- CuRhSe₂ [P2₁/m]: r²SCAN shifted to the HSE06 gap refractive index at long wavelengths 3.75, electronic permittivity 14.1, refractive index at 589 nm 4.28, birefringence at long wavelengths 0.229, birefringence at 589 nm 0.476, onset of direct absorption at 1 per μm 1.38 eV
- Cs₂SrPbCl₆ [Fm3̄m]: r²SCAN shifted to the HSE06 gap with spin–orbit coupling refractive index at long wavelengths 1.72, electronic permittivity 2.97, refractive index at 589 nm 1.76, Abbe number 27, onset of direct absorption at 1 per μm 4.47 eV, theoretical onset above band gap 0.00 eV
- Rb₄Tb₃BiS₈ [R3̄m]: r²SCAN+rVV10 shifted to the HSE06 gap refractive index at long wavelengths 2.27, electronic permittivity 5.14, refractive index at 589 nm 2.39, birefringence at long wavelengths 0.131, birefringence at 589 nm 0.169, Abbe number 14
- RaU(PO₄)₂ [C2/c]: r²SCAN+U shifted to the HSE06 gap refractive index at long wavelengths 1.78, electronic permittivity 3.16, refractive index at 589 nm 1.80, birefringence at long wavelengths 0.034, birefringence at 589 nm 0.038, Abbe number 52
- PbCuScS₃ [Cmcm]: r²SCAN shifted to the HSE06 gap with spin–orbit coupling refractive index at long wavelengths 3.08, electronic permittivity 9.50, refractive index at 589 nm 3.58, birefringence at long wavelengths 0.067, birefringence at 589 nm 0.098, onset of direct absorption at 1 per μm 2.37 eV
- Rb2CeBr6 [P21/c]: r²SCAN+rVV10 shifted to the HSE06 gap refractive index at long wavelengths 1.87, electronic permittivity 3.52, refractive index at 589 nm 1.98, birefringence at long wavelengths 0.006, birefringence at 589 nm 0.007, onset of direct absorption at 1 per μm 2.91 eV
- FrPaCl₆ [R3̄m]: r²SCAN+rVV10 shifted to the HSE06 gap refractive index at long wavelengths 1.74, electronic permittivity 3.04, refractive index at 589 nm 1.78, birefringence at long wavelengths 0.001, birefringence at 589 nm 0.001, Abbe number 27
- SmErNCl3 [C2/m]: r²SCAN+rVV10 shifted to the HSE06 gap refractive index at long wavelengths 2.00, electronic permittivity 3.99, refractive index at 589 nm 2.05, birefringence at long wavelengths 0.064, birefringence at 589 nm 0.077, Abbe number 27
- LiTlThCl₆ [P3̄1c]: r²SCAN shifted to the HSE06 gap with spin–orbit coupling refractive index at long wavelengths 1.76, electronic permittivity 3.09, refractive index at 589 nm 1.79, birefringence at long wavelengths 0.002, birefringence at 589 nm 0.001, Abbe number 35
- GdI₃·9H₂O [Pmmn]: r²SCAN+rVV10 shifted to the HSE06 gap refractive index at long wavelengths 1.64, electronic permittivity 2.70, refractive index at 589 nm 1.67, birefringence at long wavelengths 0.034, birefringence at 589 nm 0.036, Abbe number 41
- C₆H₈KN₅O₂ [C2/c]: r²SCAN+rVV10 shifted to the HSE06 gap refractive index at long wavelengths 1.70, electronic permittivity 2.88, refractive index at 589 nm 1.74, birefringence at long wavelengths 0.392, birefringence at 589 nm 0.448, Abbe number 22
- TlY(SO₄)₂ [P3̄m1]: r²SCAN shifted to the HSE06 gap with spin–orbit coupling refractive index at long wavelengths 1.63, electronic permittivity 2.65, refractive index at 589 nm 1.64, birefringence at long wavelengths 0.020, birefringence at 589 nm 0.020, Abbe number 52